{"formula": "hydroxylated (-111) surface of monoclinic ZrO2 (2.3 terminal OH/nm², 2.3 bridging OH/nm², 2.3 H2O/nm²)", "case": "surface Zr atom (bonded to 6 O; 2.1 Å below the surface's top heavy atom; one of 3 alike)", "xc": "r²SCAN ΔSCF on r²SCAN+rVV10 geometries", "remark": "its lab check passed, but had no case like this; its calibration, in a metal, may not carry over; less sure for a transition metal in a compound", "binding energy E_b of the zirconium 3d5/2 level with respect to the vacuum level on a scale anchored to one measured peak [eV]": 186.43}